{"formula": "antiperovskite Sc3InN", "case": "uniaxially strained by -1.2% along [110]", "xc": "HISS", "remark": "without LO-TO splitting", "maximum zone-center phonon frequency (no LO-TO splitting) [cm-1]": 501}
{"formula": "ScAl2N3", "sg": "Cmc21", "xc": "r2SCAN", "remark": "without LO-TO splitting", "maximum zone-center phonon frequency (no LO-TO splitting) [cm-1]": 797}